monoclinic HfO2, gold interstitial defect, overall spin moment 0 μB when the defect charge is +1, 1 μB when it is 0 by HISS (remark: one charge is never the lowest (negative U); the host also self-traps holes; such barriers missed their lab check, and real ones can be far lower) -> Marcus capture barrier (hole capture at charge 0) 2.47 eV